Calculated properties

r2SCAN+D3(BJ) predicts that the neutral Sb<sub>In</sub> defect (site 3 of 5) in In<sub>5</sub>GaP<sub>4</sub>Sb<sub>2</sub> in No. 156 (36-atom cell, chemical potentials of the pure elements) has a formation energy E<sub>f</sub> of 1.8 eV.
HSE gives a neutral F interstitial in Cs2Cu3HfF12 in R-3m (36-atom cell, from the pure elements) (remark: not the ground state; doubtful: it includes the strain energy of another functional's geometry) a formation energy E<sub>f</sub> of 0.6 eV.
GGA-PBEsol gives the neutral V<sub>Ba</sub> defect in BaMg<sub>2</sub>As<sub>2</sub>O<sub>8</sub> in No. 148 (52-atom cell, chemical potentials of the pure elements) a formation energy E<sub>f</sub> of 10.8 eV.
DFT-LDA predicts that the neutral V<sub>Ge</sub> defect (site 2 of 15) in ordered Sn<sub>0.0625</sub>Ge<sub>0.9375</sub> in No. 160 (48-atom cell, Sn-rich growth conditions) (remark: doubtful: it includes the strain energy of another functional's geometry) has a formation energy E<sub>f</sub> of 2.9 eV.
PET-OMat-S (machine-learned potential) predicts that the neutral Al<sub>Ga</sub> defect (site 3 of 3) in GaAlPSb in No. 156 (48-atom cell, chemical potentials of the pure elements) has a formation energy E<sub>f</sub> of -0.1 eV.
PBEsol+D3(BJ) gives the neutral Mg<sub>Pb</sub> defect (next to 3 S and 3 Se) in Mg<sub>2</sub>Pb<sub>3</sub>S<sub>4</sub>Se in No. 12 (30-atom cell, chemical potentials of the pure elements) (remark: doubtful: it includes the strain energy of another functional's geometry) a formation energy E<sub>f</sub> of -1.3 eV.
MACE-MPA-0 (machine-learned potential) gives a neutral Ag-on-Sn antisite in ScAgSnS4 in Imma (28-atom cell, from the pure elements) a formation energy E<sub>f</sub> of 2.6 eV.
r2SCAN+SOC gives the neutral Cu<sub>Mg</sub> defect in MgSc<sub>4</sub>Ir<sub>2</sub>Cu in No. 166 (32-atom cell, chemical potentials of the pure elements) (remark: doubtful: it includes the strain energy of another functional's geometry) a formation energy E<sub>f</sub> of -0.5 eV.
SevenNet-0 (machine-learned potential) gives the neutral Pd<sub>Cu</sub> defect (site 5 of 7) in Pd<sub>3</sub>Cu<sub>13</sub> in No. 38 (32-atom cell, Pd-rich growth conditions) a formation energy E<sub>f</sub> of 0.0 eV.
GGA-PBEsol predicts that the neutral v<sub>Mn</sub> defect in VMnIr<sub>2</sub> in No. 123 (32-atom cell, chemical potentials of the pure elements) has a formation energy E<sub>f</sub> of 2.8 eV.
MACE-MPA-0 (machine-learned potential) predicts that the neutral B<sub>i</sub> defect in CaY<sub>6</sub>Se<sub>8</sub> in No. 225 (60-atom cell, chemical potentials of the pure elements) has a formation energy E<sub>f</sub> of 2.6 eV.
r²SCAN gives the neutral V<sub>Cd</sub> defect (site 2 of 2) in MgBeCd<sub>2</sub>Te<sub>4</sub> in No. 8 (48-atom cell, chemical potentials of the pure elements) a formation energy E<sub>f</sub> of 2.7 eV.